Pb7SnS8 [P4/mmm], P substituting for S (site 3 of 4), 1 in 16 | hybrid DFT (HSE06) | calculated electronic gap between occupied and empty levels 0.000 eV
delta-LiAlO2, (110)-oriented surface, slab thickness = 9.6 Å | PBEsol+D3(BJ) | ionisation energy 5.73 eV
Ra2CuPoO6 [Fm-3m, #225], neutral V_O, 40-atom cell, μ_i = μ_i(pure element) | DFT (r2SCAN) (remark: doubtful) | formation enthalpy 0.40 eV
CsCoF3 [P63/mmc, #194], (11-20)-oriented surface, slab thickness = 9.3 Å | r2SCAN+rVV10 | net magnetic moment μ 0.60 μB per atom
Ag2SiS3 [P21/c, #14], Se_S (site 3 of 3), 1-in-12 replacement | hybrid DFT (HSE06) | lattice parameter a 6.760 Å | lattice constant b 6.709 Å | lattice constant c 13.54 Å | average distance from the dopant site to its nearest neighbor 2.242 Å | ΔV_atom/V_atom 1.332 %
InGaAs2 [Amm2, #38], (110)-oriented surface, slab thickness = 8.7 Å | DFT (LDA) (remark: doubtful: it includes the strain energy of another functional's geometry) | γ_surf 0.53 J m⁻²
SrCu3 [C2/m, #12], neutral N_i, Sr-rich limit, 36-atom supercell | BEEF-vdW (remark: doubtful: it includes the strain energy of another functional's geometry) | formation enthalpy 0.47 eV
MgLa3Al2 [P-3m1, #164], neutral V_La (next to 4 Al and 4 Mg), 48-site supercell | DFT-PBEsol | DOS near E_F (about ±0.4 eV) 0.804 states/eV per atom
Na2BiInSe4 [P2/m, #10], neutral V_Na (site 2 of 2), 32-site supercell | DFT (LDA) (remark: doubtful) | total magnetic moment per cell 0.485 μ_B | largest on-site spin moment 0.027 μ_B
YScAg4 [Cmmm, #65] | DFT (r2SCAN) | lattice parameter a 5.145 Å | lattice constant b 9.055 Å | lattice constant c 5.128 Å
Zn4CdS3Se2 [Immm, #71] | DFT (r2SCAN) | volume per atom 18.1 Å^3/atom
Pd3Se4 [R-3m], neutral Se vacancy (site 1 of 2), 28-atom cell, Pd-rich | r2SCAN+rVV10 | formation enthalpy 1.15 eV
W3Mo3Ni2 [P4mm, #99], neutral V_W (next to 4 Mo, 4 Ni and 4 W), 32-atom cell, μ_i = μ_i(pure element) | BLYP (remark: doubtful: it includes the strain energy of another functional's geometry) | formation enthalpy 1.04 eV
MnZnF4 [P21/c, #14], (010)-oriented surface, slab thickness = 7.2 Å | DFT-PBEsol (remark: not the ground state) | ionisation energy 5.71 eV
TiWB2 [Pmc21, #26] | PET-OMAD-S (machine-learned potential) | VRH shear modulus G 194.7 GPa | Young's modulus E in the Hill approximation 468.4 GPa | Hill-averaged Poisson ratio 0.203 | longitudinal sound speed in the polycrystalline material 7.100 km/s | polycrystalline transverse sound velocity 4.335 km/s | Θ_D (elastic) 658.3 K
Ta [P63/mmc, #194] | OFR2 | DOS near E_F (about ±0.4 eV) 0.752 states/eV per atom
MnP-type PdSi | r2SCAN+SOC | DOS near E_F (about ±0.2 eV) 0.231 states/eV per atom
SrGe2P2 [R-3m, #166], Si_P, 1-in-14 replacement | hybrid DFT (HSE06) | DOS near E_F (about ±0.4 eV) 0.083 states/eV per atom
SrCaGa4O8 [Imm2], neutral F interstitial, 28-atom cell, from the pure elements | DFT (LDA) (remark: doubtful: it includes the strain energy of another functional's geometry) | formation enthalpy -1.69 eV
CsHgBiF6 [P312, #149] | DFT-PBEsol (remark: doubtful) | reciprocal of the direction-averaged inverse hole effective mass 5.155 mₑ
SrLaAgSe3 [P21/m, #11], (100)-oriented surface, slab thickness = 15.3 Å | hybrid DFT (HSE06) | calculated VBM–CBM gap 2.04 eV
Ti3Cu2 [I4/mmm, #139], (110)-oriented surface, slab thickness = 8.7 Å | DFT-PBEsol | γ_surf 1.89 J m⁻²
CdZn4S4Se [I-4m2, #119] | Stillinger-Weber (force field) | volume per atom 21.4 Å^3/atom
La5CuBi3 [P63/mcm, #193], Ag_Cu, 1-in-4 replacement | DFT-PBEsol | substitution energy -0.28 eV
Ti13Ni2 [P-1, #2], Mo_Ti (next to 3 Ni and 11 Ti), with 7.69% molybdenum | DFT (LDA) | DOS near E_F (about ±0.4 eV) 1.330 states/eV per atom
Cu7Al [Fm-3m, #225], neutral H_i, 32-site supercell | WC | DOS near E_F (about ±0.4 eV) 0.282 states/eV per atom
Rh4NiSi2 [R-3m] | hybrid DFT (HSE06) (remark: doubtful: it includes the strain energy of another functional's geometry) | formation energy per atom -0.75 eV/atom
PdAg5Sn2 [P3m1, #156], (11-20)-oriented surface, slab thickness = 7.7 Å | DFT-PBEsol | γ_surf 0.75 J m⁻²
Pd3CuGa2 [Ibam, #72], (010)-oriented surface, slab thickness = 6.6 Å | DFT (r2SCAN) | γ_surf 1.15 J m⁻²
La3Bi2Te [Immm, #71], (001)-oriented surface, slab thickness = 13.8 Å | r2SCAN+D3(BJ)-ATM+SOC | work function 3.28 eV
NiAu, film, in (001) orientation,, roughly 14 Å in thickness, outermost Au sites occupied by Cu | MS0 | net magnetic moment μ 0.34 μB per atom
Bi2Te3-type In2Te3 [R-3m], sheet, 3 layers | optB88-vdW | work function 5.40 eV